Computed values

Within r²SCAN+SOC, monoclinic C<sub>8</sub>H<sub>32</sub>B<sub>6</sub>CrO<sub>2</sub> (P2<sub>1</sub>/c) (P = 3 GPa) (remark: not the ground state; doubtful: the run may have ended in a false, metastable or unconverged electronic or spin state) is found to have a net magnetization of 0.04 μB/atom. tetragonal MnLaSiN (P4/nmm) was studied in GGA-PBEsol, where its net magnetization equals 0.32 μB/atom. triclinic V<sub>3</sub>Se<sub>4</sub> (P-1) (+0.75% [001] uniaxial strain) was studied in GGA-PBEsol, where its net magnetization equals 0.00 μB/atom. monoclinic Pt<sub>6</sub>PdFe<sub>2</sub> (C2/m) was studied in HSE, where its net magnetization equals 1.07 μB/atom. monoclinic IrFeMn<sub>4</sub>Ta<sub>2</sub> (Pm) was studied in GGA-PBEsol (remark: not the ground state), where its net magnetization equals 0.66 μB/atom. Within GGA-PBEsol, tetragonal NiCoPt<sub>4</sub> (P4/nmm) (applied [110]–[001] shear of +3%) is found to have a net magnetization of 0.68 μB/atom. hexagonal MoCr<sub>4</sub>N<sub>3</sub> (P6<sub>3</sub>/mmc) was studied in mBEEF, where its net magnetization equals 0.00 μB/atom. Within r²SCAN, orthorhombic CuMn<sub>3</sub> (Pmmn) (-0.75% [001] uniaxial strain) (remark: doubtful) is found to have a net magnetization of 0.76 μB/atom. RbCrSe2O8 (P-3) (spins 120° spiral) was studied in HSE, where its net magnetization equals 0.00 μB/atom. trigonal FeBaS<sub>2</sub>O<sub>8</sub> (P-3m1) was studied in r²SCAN0, where its net magnetization equals 0.33 μB/atom. monoclinic NiPd<sub>2</sub>Fe (P2/m) was studied in revTPSS, where its net magnetization equals 1.11 μB/atom. Within GGA-PBEsol, orthorhombic Al₂BiIrO₈ (Cmmm, no. 65) (cell parameters taken from IrIn₂BiO₈) is found to have a net magnetization of 0.13 μB/atom. Within GGA-PBEsol, NdNi4Cu (Cmmm) (+1.5% biaxial strain in the (001) plane) (remark: doubtful: the run may have ended in a false, metastable or unconverged electronic or spin state) is found to have a net magnetization of 0.40 μB/atom. Within GGA-PBEsol, cubic Tl<sub>3</sub>Er (Pm-3m) is found to have a net magnetization of 0.00 μB/atom. tetragonal Au<sub>2</sub>Ti (I4/mmm) (biaxial ε<sub>∥</sub> = -0.75%, (110) plane) was studied in GGA-PBEsol, where its net magnetization equals 0.09 μB/atom. orthorhombic InCo<sub>6</sub>Fe<sub>5</sub> (Immm) (biaxial ε<sub>∥</sub> = +0.8%, (001) plane) was studied in BEEF-vdW, where its net magnetization equals 1.95 μB/atom.